Calculated properties

ordered Ag₃In₀.₅Al₀.₅ in R3̄, No. 148, (112̄0)-oriented surface, 7.6 Å thick by DFT (r2SCAN) -> γ_surf 0.87 J/m2